When interstitial O near the interfaces of the Si(001)/SiO₂/ZrO₂ stack (0.2 Å into the amorphous SiO2 from interface 3, the second interface of SiO2 with ZrO2, bonded to 1 O + 2 Zr at charge 0, bonded to 2 Zr at charge -2) is calculated with DFT-HSE06 (remark: one site in one model; the defect moves or rebonds away from this site; its depth differs with its charge; this method missed its lab check), the isotropic O-17 hyperfine coupling of the atom with the most spin (charge state -1) is -73.9 MHz.